Relaxed structures from a DFT study of interstitial V at the 90° Shockley partial in Si (Fd-3m)

They can include metastable forms and reference structures, such as a clean host or a free molecule. Learned potentials proposed many of the starting structures, and made any amorphous part.

The defect in the dipole's cell (Si576V, charge +1, net moment 4 μB), relaxed in r2SCAN:
577
Lattice="18.8602 -18.9094 0.0129 21.0645 18.9094 -0.0214 0 0 15.3992" pbc="T T T"
Si 19.642 -16.151 0.017
Si 21.83 -15.35 0.018
Si 15.076 -12.993 0.012
Si 21.738 -12.993 0.013
Si 17.297 -12.201 0.015
Si 23.923 -12.165 0.011
Si 10.548 -9.861 0.015
Si 17.263 -9.836 0.011
Si 23.897 -9.824 0.007
Si 19.489 -9.053 0.01
Si 19.518 -6.692 0.011
Si 8.259 -5.883 0.01
Si 15.07 -5.897 0.005
Si 21.747 -5.904 0.007
Si 28.338 -5.947 0.022
Si 28.392 -3.602 0.016
Si 15.167 -3.531 0.003
Si 21.85 -3.543 0.007
Si 3.681 -2.758 0.02
Si 17.441 -2.758 0.004
Si 24.087 -2.754 -0.002
Si 17.736 -0.408 0.012
Si 1.083 0.396 0.029
Si 20.247 2.747 0.003
Si 34.032 2.704 0
Si 7.339 2.789 0.001
Si 13.741 2.894 0.016
Si 29.345 3.443 0.035
Si 15.95 3.604 0.006
Si 22.492 3.551 0.001
Si 36.238 3.552 0.001
Si 29.359 5.839 0.031
Si 16.013 5.939 0.009
Si 22.609 5.908 0.002
Si 31.612 6.646 -0.004
Si 18.222 6.711 0.002
Si 24.851 6.687 0.006
Si 11.643 9.059 -0.009
Si 18.246 9.056 0.005
Si 24.889 9.053 0.003
Si 13.848 9.821 0.025
Si 27.126 9.83 0.013
Si 20.453 9.85 -0.002
Si 20.421 12.205 -0.004
Si 27.103 12.206 0.001
Si 16.021 12.937 -0.011
Si 22.63 12.996 -0.005
Si 22.537 15.354 -0.007
Si 18.107 16.132 -0.011
Si 3.349 -0.399 0.081
Si 7.63 0.426 0.071
Si 13.828 12.154 0.057
Si 30.601 -2.866 0.158
Si 13.349 0.611 0.262
Si 31.156 -0.624 0.65
Si 11.135 0.615 1.254
Si 33.353 -0.611 1.663
Si 11.719 -3.425 1.805
Si 10.577 2.866 1.759
Si 16.328 -16.148 1.941
Si 18.528 -15.346 1.943
Si 18.423 -12.99 1.938
Si 25.023 -12.962 1.922
Si 13.911 -12.243 1.936
Si 20.63 -12.202 1.936
Si 13.898 -9.854 1.929
Si 20.594 -9.847 1.933
Si 27.186 -9.823 1.907
Si 16.137 -9.059 1.939
Si 22.802 -9.052 1.934
Si 29.404 -9.1 1.927
Si 9.431 -9.04 1.943
Si 29.402 -6.781 1.935
Si 16.168 -6.684 1.941
Si 22.825 -6.704 1.932
Si 9.435 -6.635 1.93
Si 18.415 -5.907 1.937
Si 25.04 -5.934 1.926
Si 11.687 -5.824 1.869
Si 25.112 -3.585 1.926
Si 4.834 -3.535 1.949
Si 18.516 -3.544 1.939
Si 33.755 -2.902 1.929
Si 20.767 -2.754 1.929
Si 14.057 -2.702 1.908
Si 27.639 -0.554 1.903
Si 21.038 -0.402 1.912
Si 23.307 0.392 1.856
Si 37.712 0.402 1.915
V 27.98 1.93 1.933
Si 23.592 2.739 1.913
Si 4.076 2.759 1.933
Si 16.962 2.754 1.936
Si 32.788 3.421 1.921
Si 19.187 3.547 1.933
Si 25.86 3.521 1.908
Si 6.226 3.606 1.905
Si 12.71 3.729 1.921
Si 32.733 5.825 1.919
Si 19.292 5.902 1.929
Si 25.982 5.887 1.921
Si 12.733 6.036 1.931
Si 14.948 6.737 1.934
Si 21.515 6.701 1.928
Si 8.341 6.764 1.862
Si 28.265 9.036 1.938
Si 14.953 9.064 1.946
Si 21.552 9.06 1.927
Si 17.151 9.846 1.929
Si 23.776 9.849 1.926
Si 17.118 12.189 1.927
Si 23.754 12.214 1.924
Si 19.309 12.988 1.923
Si 25.978 13.009 1.927
Si 19.213 15.338 1.915
Si 21.398 16.142 1.916
Si 21.084 18.501 1.926
Si 31.595 -6.018 2.021
Si 27.339 -2.876 1.958
Si 7.058 -2.707 1.956
Si 14.529 -0.374 2.009
Si 4.48 0.412 2.001
Si 16.747 0.4 1.96
Si 30.476 2.643 2.046
Si 28.244 6.637 1.962
Si 31.582 -3.695 2.089
Si 6.793 -0.34 2.107
Si 29.882 0.284 2.365
Si 11.234 -0.343 3.462
Si 34.256 0.333 3.679
Si 9.467 3.682 3.694
Si 26.088 -9.077 3.84
Si 12.777 -9.031 3.846
Si 12.792 -6.631 3.824
Si 24.075 -2.762 3.848
Si 10.659 -2.649 3.753
Si 24.297 -0.404 3.804
Si 36.569 -0.419 3.785
Si 1.104 0.404 3.846
Si 26.521 0.372 3.783
Si 33.995 2.699 3.833
Si 13.682 2.781 3.827
Si 22.511 3.546 3.845
Si 36.217 3.534 3.835
Si 22.621 5.909 3.848
Si 9.449 6.006 3.764
Si 24.865 6.691 3.846
Si 24.907 9.067 3.847
Si 20.412 12.195 3.848
Si 27.146 12.254 3.847
Si 22.619 12.986 3.847
Si 22.519 15.342 3.841
Si 18.11 16.144 3.839
Si 19.648 -16.148 3.869
Si 21.833 -15.344 3.87
Si 15.067 -13.009 3.858
Si 21.734 -12.994 3.862
Si 17.291 -12.214 3.861
Si 23.926 -12.198 3.857
Si 10.546 -9.869 3.863
Si 23.888 -9.855 3.856
Si 17.263 -9.849 3.859
Si 19.488 -9.062 3.858
Si 19.52 -6.702 3.856
Si 26.09 -6.75 3.853
Si 28.306 -6.056 3.859
Si 15.054 -5.871 3.863
Si 21.745 -5.907 3.855
Si 8.322 -5.803 3.864
Si 28.338 -3.751 3.882
Si 21.846 -3.55 3.851
Si 34.821 -3.616 3.881
Si 15.126 -3.494 3.869
Si 8.311 -3.388 3.854
Si 3.655 -2.767 3.864
Si 17.42 -2.744 3.866
Si 3.336 -0.407 3.87
Si 17.721 -0.395 3.921
Si 13.43 0.424 3.901
Si 19.993 0.396 3.872
Si 20.263 2.748 3.855
Si 7.294 2.891 3.856
Si 15.898 3.553 3.857
Si 29.355 5.822 3.906
Si 15.99 5.905 3.859
Si 31.61 6.635 3.854
Si 18.204 6.689 3.853
Si 11.641 6.771 3.852
Si 18.235 9.038 3.85
Si 11.637 9.09 3.859
Si 13.855 9.813 3.878
Si 20.442 9.839 3.852
Si 27.148 9.862 3.856
Si 13.843 12.135 3.911
Si 16.02 12.952 3.862
Si 30.474 -2.892 4.029
Si 26.914 2.753 3.972
Si 29.331 3.42 3.977
Si 7.703 0.601 4.123
Si 29.923 -0.652 4.561
Si 9.907 0.606 5.123
Si 27.711 -0.606 5.531
Si 10.444 2.85 5.627
Si 11.71 -3.435 5.739
Si 33.424 -0.438 5.715
Si 37.698 0.395 5.705
Si 8.355 6.744 5.714
Si 21.104 18.509 5.742
Si 16.302 -16.156 5.787
Si 18.51 -15.357 5.792
Si 18.414 -12.998 5.79
Si 25.022 -12.947 5.796
Si 13.941 -12.207 5.783
Si 20.623 -12.209 5.788
Si 20.587 -9.854 5.786
Si 13.914 -9.832 5.77
Si 27.193 -9.833 5.761
Si 22.795 -9.062 5.78
Si 29.399 -9.072 5.796
Si 9.43 -9.046 5.79
Si 16.15 -9.049 5.781
Si 29.398 -6.75 5.807
Si 16.18 -6.682 5.777
Si 22.815 -6.716 5.782
Si 9.434 -6.645 5.785
Si 31.604 -6.011 5.846
Si 18.424 -5.907 5.78
Si 25.026 -5.946 5.776
Si 11.681 -5.832 5.763
Si 4.819 -3.551 5.78
Si 25.087 -3.609 5.779
Si 18.53 -3.549 5.778
Si 27.294 -2.892 5.769
Si 20.781 -2.754 5.779
Si 33.708 -2.8 5.784
Si 7.027 -2.709 5.771
Si 14.018 -2.696 5.817
Si 21.068 -0.405 5.786
Si 4.318 0.406 5.822
Si 16.588 0.406 5.845
Si 23.312 0.397 5.767
Si 16.949 2.748 5.784
Si 23.572 2.75 5.784
Si 4.079 2.771 5.783
Si 19.183 3.54 5.777
Si 32.858 3.506 5.783
Si 6.235 3.628 5.8
Si 12.656 3.583 5.753
Si 12.701 5.928 5.762
Si 19.29 5.899 5.777
Si 25.969 5.923 5.784
Si 32.784 5.879 5.775
Si 14.913 6.694 5.784
Si 21.517 6.691 5.775
Si 28.233 6.664 5.81
Si 14.936 9.033 5.799
Si 21.552 9.051 5.774
Si 28.259 9.051 5.786
Si 17.142 9.815 5.777
Si 23.777 9.838 5.774
Si 17.121 12.156 5.773
Si 23.749 12.202 5.769
Si 19.305 12.987 5.771
Si 25.971 12.994 5.771
Si 19.217 15.344 5.766
Si 21.404 16.147 5.767
Si 31.585 -3.691 5.905
Si 6.527 -0.375 5.883
Si 14.265 -0.335 5.946
Si 30.638 2.659 5.889
Si 25.827 3.563 5.858
Si 31.243 0.359 6.189
Si 9.814 -0.374 7.308
Si 26.772 0.33 7.548
Si 10.408 -2.682 7.596
Si 24.452 -0.415 7.641
Si 34.521 0.369 7.604
Si 9.463 3.673 7.587
Si 9.44 5.996 7.641
Si 19.641 -16.151 7.718
Si 21.829 -15.349 7.718
Si 15.072 -12.997 7.713
Si 21.738 -12.992 7.713
Si 17.293 -12.203 7.715
Si 23.923 -12.163 7.711
Si 10.55 -9.864 7.716
Si 17.262 -9.838 7.712
Si 23.898 -9.821 7.708
Si 12.786 -9.052 7.697
Si 19.487 -9.054 7.711
Si 26.105 -9.04 7.685
Si 12.814 -6.667 7.674
Si 19.518 -6.693 7.711
Si 26.127 -6.7 7.7
Si 8.259 -5.883 7.709
Si 15.07 -5.897 7.704
Si 21.746 -5.904 7.708
Si 28.338 -5.931 7.721
Si 28.385 -3.584 7.73
Si 34.811 -3.637 7.686
Si 8.185 -3.51 7.698
Si 15.168 -3.531 7.703
Si 21.85 -3.545 7.708
Si 3.68 -2.758 7.72
Si 17.442 -2.757 7.704
Si 24.085 -2.756 7.701
Si 17.74 -0.409 7.711
Si 36.73 -0.412 7.664
Si 1.083 0.396 7.729
Si 19.981 0.396 7.692
Si 20.249 2.746 7.707
Si 27.03 2.688 7.686
Si 34.017 2.703 7.712
Si 7.339 2.789 7.7
Si 13.741 2.893 7.715
Si 29.334 3.432 7.743
Si 22.495 3.545 7.713
Si 36.226 3.549 7.703
Si 15.949 3.604 7.706
Si 29.365 5.829 7.722
Si 16.012 5.939 7.709
Si 22.612 5.904 7.704
Si 31.611 6.644 7.698
Si 11.644 6.737 7.683
Si 18.222 6.711 7.703
Si 24.854 6.688 7.715
Si 11.643 9.059 7.692
Si 18.246 9.056 7.705
Si 24.89 9.054 7.705
Si 13.848 9.82 7.726
Si 27.128 9.828 7.714
Si 20.453 9.851 7.698
Si 20.421 12.206 7.696
Si 27.103 12.204 7.701
Si 16.021 12.938 7.689
Si 22.629 12.997 7.695
Si 22.536 15.355 7.693
Si 18.106 16.133 7.689
Si 3.349 -0.399 7.78
Si 7.63 0.426 7.771
Si 13.828 12.152 7.76
Si 30.6 -2.858 7.859
Si 13.349 0.611 7.962
Si 31.144 -0.617 8.37
Si 11.135 0.614 8.953
Si 33.347 -0.61 9.365
Si 11.72 -3.425 9.505
Si 10.577 2.865 9.459
Si 16.324 -16.147 9.641
Si 18.525 -15.345 9.643
Si 18.423 -12.989 9.637
Si 25.024 -12.961 9.622
Si 13.898 -12.255 9.637
Si 20.63 -12.199 9.636
Si 13.893 -9.862 9.629
Si 20.597 -9.843 9.632
Si 27.186 -9.821 9.606
Si 16.133 -9.063 9.638
Si 29.403 -9.096 9.625
Si 9.431 -9.041 9.642
Si 22.805 -9.044 9.633
Si 29.399 -6.776 9.632
Si 16.166 -6.687 9.64
Si 22.833 -6.694 9.631
Si 9.435 -6.636 9.629
Si 18.413 -5.909 9.637
Si 25.048 -5.912 9.625
Si 11.687 -5.824 9.568
Si 25.14 -3.56 9.627
Si 4.834 -3.535 9.648
Si 18.517 -3.545 9.639
Si 33.751 -2.9 9.629
Si 20.768 -2.754 9.63
Si 14.057 -2.702 9.607
Si 21.045 -0.402 9.613
Si 27.615 -0.431 9.592
Si 23.316 0.388 9.563
Si 37.711 0.403 9.615
Si 23.614 2.737 9.618
Si 4.076 2.759 9.633
Si 16.96 2.754 9.636
Si 32.735 3.386 9.628
Si 19.183 3.547 9.632
Si 25.905 3.494 9.617
Si 6.227 3.606 9.604
Si 12.71 3.728 9.62
Si 32.722 5.801 9.619
Si 19.292 5.901 9.628
Si 25.988 5.871 9.621
Si 12.733 6.035 9.63
Si 14.948 6.737 9.634
Si 21.516 6.7 9.627
Si 8.341 6.766 9.561
Si 28.267 9.03 9.637
Si 14.953 9.063 9.646
Si 21.552 9.06 9.626
Si 17.151 9.847 9.629
Si 23.775 9.853 9.625
Si 17.118 12.189 9.627
Si 23.754 12.216 9.623
Si 19.309 12.988 9.622
Si 25.979 13.008 9.626
Si 19.212 15.338 9.615
Si 21.397 16.143 9.616
Si 21.082 18.502 9.626
Si 31.593 -6.016 9.721
Si 27.356 -2.787 9.658
Si 7.058 -2.707 9.656
Si 14.531 -0.374 9.708
Si 4.48 0.413 9.7
Si 16.749 0.399 9.659
Si 30.388 2.644 9.731
Si 28.25 6.63 9.659
Si 31.579 -3.692 9.79
Si 6.793 -0.34 9.806
Si 29.813 0.338 10.023
Si 11.234 -0.343 11.161
Si 34.256 0.335 11.379
Si 9.467 3.681 11.394
Si 26.088 -9.072 11.538
Si 12.777 -9.031 11.546
Si 26.091 -6.745 11.549
Si 12.792 -6.631 11.524
Si 24.074 -2.762 11.546
Si 10.659 -2.65 11.453
Si 24.296 -0.408 11.522
Si 36.569 -0.419 11.485
Si 1.105 0.404 11.545
Si 26.513 0.368 11.486
Si 33.988 2.701 11.525
Si 13.681 2.781 11.527
Si 22.508 3.543 11.536
Si 36.211 3.532 11.535
Si 22.623 5.907 11.546
Si 9.449 6.006 11.463
Si 24.868 6.695 11.536
Si 18.235 9.038 11.55
Si 24.907 9.069 11.543
Si 20.412 12.195 11.547
Si 27.147 12.253 11.546
Si 22.619 12.987 11.546
Si 22.519 15.343 11.54
Si 18.109 16.144 11.538
Si 19.649 -16.147 11.567
Si 21.834 -15.343 11.569
Si 15.065 -13.011 11.557
Si 21.734 -12.993 11.561
Si 17.289 -12.214 11.56
Si 23.926 -12.196 11.556
Si 10.548 -9.87 11.562
Si 23.889 -9.853 11.554
Si 17.262 -9.85 11.558
Si 19.487 -9.062 11.557
Si 19.52 -6.702 11.556
Si 28.306 -6.042 11.554
Si 15.054 -5.871 11.563
Si 21.744 -5.907 11.555
Si 8.322 -5.803 11.563
Si 28.331 -3.734 11.563
Si 21.847 -3.552 11.55
Si 34.819 -3.615 11.58
Si 15.127 -3.494 11.568
Si 8.311 -3.388 11.553
Si 3.656 -2.767 11.564
Si 17.42 -2.744 11.565
Si 3.336 -0.407 11.569
Si 17.724 -0.395 11.621
Si 13.431 0.424 11.6
Si 19.996 0.394 11.572
Si 20.261 2.747 11.552
Si 26.99 2.694 11.562
Si 7.294 2.891 11.555
Si 15.897 3.553 11.556
Si 29.358 5.823 11.614
Si 15.99 5.904 11.558
Si 31.61 6.636 11.552
Si 18.204 6.688 11.551
Si 11.64 6.771 11.551
Si 11.637 9.091 11.557
Si 13.855 9.813 11.577
Si 20.442 9.84 11.551
Si 27.149 9.86 11.554
Si 13.842 12.135 11.609
Si 16.019 12.953 11.562
Si 30.467 -2.878 11.724
Si 29.324 3.425 11.679
Si 7.704 0.601 11.822
Si 29.918 -0.627 12.226
Si 9.907 0.605 12.823
Si 27.71 -0.617 13.226
Si 10.443 2.85 13.327
Si 11.71 -3.435 13.438
Si 33.422 -0.436 13.414
Si 37.7 0.394 13.403
Si 25.821 3.563 13.408
Si 8.355 6.744 13.413
Si 21.105 18.509 13.442
Si 16.305 -16.156 13.482
Si 18.512 -15.357 13.49
Si 18.415 -12.998 13.488
Si 25.022 -12.947 13.495
Si 13.942 -12.206 13.482
Si 20.623 -12.209 13.487
Si 20.587 -9.854 13.485
Si 13.915 -9.83 13.469
Si 27.193 -9.833 13.458
Si 22.795 -9.063 13.479
Si 29.398 -9.071 13.493
Si 9.43 -9.045 13.488
Si 16.151 -9.049 13.48
Si 16.18 -6.682 13.477
Si 22.815 -6.716 13.48
Si 29.398 -6.749 13.499
Si 9.434 -6.644 13.485
Si 31.602 -6.008 13.543
Si 18.424 -5.907 13.48
Si 25.025 -5.947 13.474
Si 11.681 -5.832 13.462
Si 4.819 -3.552 13.48
Si 25.087 -3.611 13.476
Si 18.53 -3.549 13.478
Si 27.295 -2.899 13.467
Si 20.78 -2.754 13.477
Si 33.706 -2.799 13.484
Si 7.028 -2.71 13.47
Si 14.017 -2.696 13.517
Si 21.066 -0.405 13.492
Si 4.319 0.406 13.521
Si 16.587 0.406 13.544
Si 23.309 0.397 13.472
Si 16.948 2.748 13.483
Si 23.568 2.749 13.475
Si 4.079 2.77 13.481
Si 19.181 3.54 13.473
Si 32.861 3.509 13.483
Si 6.236 3.627 13.499
Si 12.656 3.582 13.453
Si 12.701 5.927 13.461
Si 19.29 5.899 13.475
Si 25.967 5.922 13.475
Si 32.785 5.881 13.472
Si 14.913 6.693 13.484
Si 21.516 6.692 13.471
Si 28.231 6.666 13.507
Si 14.936 9.032 13.499
Si 21.552 9.052 13.472
Si 28.258 9.052 13.487
Si 17.142 9.815 13.476
Si 23.777 9.837 13.471
Si 17.121 12.156 13.472
Si 23.75 12.202 13.468
Si 19.305 12.987 13.471
Si 25.971 12.993 13.469
Si 19.217 15.344 13.465
Si 21.404 16.146 13.466
Si 31.581 -3.686 13.595
Si 6.527 -0.375 13.582
Si 14.265 -0.335 13.646
Si 30.64 2.663 13.585
Si 31.236 0.362 13.871
Si 9.814 -0.374 15.008
Si 26.793 0.327 15.248
Si 10.408 -2.682 15.295
Si 24.46 -0.409 15.349
Si 34.525 0.368 15.301
Si 26.969 2.738 15.255
Si 9.463 3.674 15.286
Si 9.44 5.996 15.34
Si 12.786 -9.052 15.396
Si 26.105 -9.045 15.384
Si 12.814 -6.667 15.373
Si 26.124 -6.706 15.397
Si 34.811 -3.637 15.383
Si 8.185 -3.51 15.398
Si 36.733 -0.413 15.362
Si 19.975 0.397 15.392
Si 11.644 6.737 15.382
